First-principles data

* orthorhombic GaTa3C (space group Cmcm): GGA-PBEsol shear modulus 108 GPa, Young's modulus 281 GPa
* orthorhombic CdMg2SeS2 (space group Cmc2_1), Tl substituting for Cd: the study of a defect (r2SCAN+rVV10, against HSE06's band edges) defect's formation energy in mid-gap, under the growth that favours it 0.60 eV
* BiZn32Ta15O72 (space group P3): HSE calculated band gap 3.26 eV
* hexagonal SnPtSc (space group P-62c): r2SCAN+rVV10 shear modulus 63 GPa, Young's modulus 164 GPa
* cubic AuTa5S (space group F-43m): r²SCAN magnetic moment 0.00 μB/atom
* rhombohedral Ru3Hf2Sb2 (space group R3m), (11-20) face: r2SCAN+rVV10 (remark: a learned potential puts a cut that couldn't be used 0.26 J/m² lower) semilocal electron affinity 3.22 eV, semilocal ionisation energy 3.95 eV
* orthorhombic Ta2ZrC (space group Cmmm), (100) face: RPBE adsorption energy of H by RPBE -1.10 eV
* tetragonal Nb3Te2 (space group I4/mmm): optB86b-vdW density 7.91 g/cm³, energy above competing phases -9 meV/atom, states at Fermi level 0.52 per eV per atom
* L12 AuPd3 (space group Pm-3m), (221) face: RPBE work function 4.89 eV
* hexagonal Al4Pd6Sr (space group P-6m2): r²SCAN bulk modulus 127 GPa
* monoclinic Hf4MgN5 (space group C2/m): r²SCAN bulk modulus 253 GPa
* cubic U4K3O12 (space group Im-3m): r²SCAN swelling on filling with Li 1.6 %, mean voltage on filling with Li 2.48 V, mean binding energy of Li in the voids 2.48 eV, energy above rivals once filled with Li 28 meV per atom
* ullmannite-type NiSbSe: r²SCAN density 7.59 g/cm³, energy above competing phases -15 meV/atom, cohesive energy 3.55 eV/atom, states at Fermi level 0.46 per eV per atom
* trigonal Pb2BaCl6 (space group P-31m), (10-11) face: band alignment in G0W0 (on r2SCAN's bands) ionisation energy by G0W0 at the most stable face 8.26 eV, electron affinity by G0W0 at the most stable face 2.44 eV
* ErCoC2 (space group Amm2), (111) surface, no spin: r²SCAN surface energy 1.75 J/m2
* tetragonal MnMgGe (space group P4/nmm): r²SCAN shear modulus 45 GPa, Young's modulus 111 GPa
* tetragonal NiCoTi2 (space group P4/mmm): r²SCAN volume 13.3 Å³/atom
* rhombohedral ordered Sr0.25Ca0.75O (space group R-3m): r2SCAN+rVV10 formation energy -3.20 eV/atom
* CdZn4Se5 (space group I-4m2): r2SCAN+rVV10 elongation of the equilibrium shape 1, flatness of the equilibrium shape 1, share of the equilibrium shape on its main form of face 66 %, mean surface energy of the equilibrium shape 0.527 J/m², formation energy of a 5 nm particle -0.697 eV per atom, sphericity of the equilibrium shape 0.91
* HfBeBi (space group Cmcm): r2SCAN+rVV10 density 10.55 g/cm³, energy above competing phases -28 meV/atom, cohesive energy 4.67 eV/atom, states at Fermi level 0.32 per eV per atom
* orthorhombic NiMg5Nd (space group Cmcm), (130) face: the study of adsorption in HSE06+D4 (starting from r2SCAN's structures) adsorption energy of OH by HSE06+D4 -1.93 eV, adsorption energy of Cl by HSE06+D4 -2.43 eV, adsorption energy of Cl less that of OH by HSE06+D4 -0.50 eV
* half-Heusler PbAuHo, (100) face: r²SCAN surface energy 1.11 J/m2
* RuIr2 (space group Immm): r²SCAN phonon-limited resistivity at 300 K along the best direction in r2SCAN 6.62 μΩ cm, ratio of the highest to the lowest resistivity by direction in r2SCAN 1.13, phonon-limited resistivity at 77 K by Ziman's formula in r2SCAN 0.94 μΩ cm, rise of the phonon-limited resistivity with temperature at 300 K in r2SCAN 0.368 % per K, Drude lifetime of the electrons at 300 K in r2SCAN 8.0 fs, plasma energy in r2SCAN 9.24 eV
* tetragonal Sn16Zn8Cd7IrSb32 (space group P-4): r2SCAN+rVV10 shear modulus 18 GPa, Young's modulus 48 GPa